Compound  Case  Theory  ΔE_mix vs. isostructural 2D HfSnSe2Te2 and 2D HfSnS2Te2 [meV per atom]
Hf2Sn2SeS3Te4  two-dimensional (2D) nanosheet  PET-OMat-S (machine-learned potential)  -1.193
HfSnSeSTe2  two-dimensional (2D) nanosheet  PET-OMat-S (machine-learned potential)  0.820